Calculated properties

Formula  Case  Theory  Remark  Result
reactant complex of the gas-phase protolysis MoO2Cl2 + CH3CH(CH3)OH → MoO2(CH3CH(CH3)O)Cl + HCl  multiplicity = 1  ωB97M-V//ωB97X-D3(BJ)  not checked against measurements  enthalpy at 298 K with respect to the infinitely separated reactants -49.7 kJ/mol
dehydrogenation of H$_{2}$O$_{2}$* to OOH* by adsorbed N,N'-dimethylacetamidinate to form the adsorbed amidine on Cu(111)  HMe-amd: N,N'-dimethylacetamidine, Me-amd: N,N'-dimethylacetamidinate  rev-vdW-DF2  -  stretched O-H bond length in the TS geometry (bond breaking) 1.22 angstrom; N-H separation at the saddle point for the nascent bond 1.29 angstrom; magnitude of the TS imaginary frequency with the slab atoms held fixed 649 cm⁻¹; q$_{Bader}$(ads) at the TS -0.57 e; ΔZPE‡ (forward) -0.07 eV
loss of one H atom from adsorbed HCHO to the Al/Ir-terminated IrAl(110) surface, leaving HCO* and H*  -  r2SCAN+rVV10//rev-vdW-DF2  not checked against measurements  surface reaction energy ΔE, each adsorbate in its own cell -0.57 eV
charge-compensated Pr-doped tetragonal HfO$_{2}$ (P42/nmc) with Pr on 6.25% of cation sites and vacancies on 1.56% of O sites  zero stress, one Hf$_{30}$Pr$_{2}$O$_{63}$ special quasirandom structure (SQS)  r2SCAN meta-GGA  not checked against measurements; the tetragonal cell is distorted, and is tetragonal only on average; the cell is held, and may deform if free  one third of the trace of the optical dielectric tensor 4.66